Simulation summary

YMnBr in P-3m1 by r2SCAN+rVV10 -> net spin moment 0.00 Bohr magnetons per atom